Computed values

CrOF (P21/c)
functional: r2SCAN+U
elastic constant (C46): -2.0 GPa

W3Ta (Immm)
functional: DFT (r2SCAN)
elastic constant (C11): 499 GPa
elastic constant (C12): 186 GPa
elastic constant (C13): 185 GPa
elastic constant (C22): 462 GPa
elastic constant (C23): 225 GPa
elastic constant (C33): 458 GPa

Ti3Y4GeO14 (R-3m)
functional: DFT (r2SCAN)
elastic constant (C11): 353 GPa
elastic constant (C12): 128 GPa
elastic constant (C13): 132 GPa
elastic constant (C33): 374 GPa
elastic constant (C44): 116 GPa
elastic constant (C14): -7.6 GPa

Sc6GeS3 (P21/m)
functional: DFT (r2SCAN)
elastic constant (C11): 145 GPa
elastic constant (C12): 49.8 GPa
elastic constant (C13): 62.7 GPa
elastic constant (C22): 161 GPa
elastic constant (C23): 57.9 GPa
elastic constant (C33): 120 GPa